At the DFT (r2SCAN) level, ScAgPb (No. 186) shows a magnetization M of 0.00 μ_B/atom. At the DFT (r2SCAN) level, V$_2$Si$_2$O$_9$ (No. 15) shows a magnetization M of 0.00 μ_B/atom. At the DFT (r2SCAN) level, Rb$_2$NaVO$_4$ (No. 11) shows a magnetization M of 0.00 μ_B/atom. According to DFT (PBE), SrPtCd (No. 62) has a magnetization M of 0.00 μ_B/atom.